With DD-RSH-CAM, we obtain for Bi at the Al position in GaAl$_7$N$_8$ [Cm, No. 8] (an ordered alloy, on the 4b site with 4 N neighbours at a mean 1.89 Å) a shortest Bi–N bond length, q = +2 of 2.06 angstrom, an off-centre displacement of the Bi atom at charge +2 of 0.01 angstrom, a shortest Bi–N bond length, q = +1 of 2.15 angstrom, an off-centre displacement of the Bi atom at charge +1 of 0.02 angstrom, a shortest Bi–N bond length, q = 0 of 2.20 angstrom and an off-centre displacement of the Bi atom at charge 0 of 0.09 angstrom.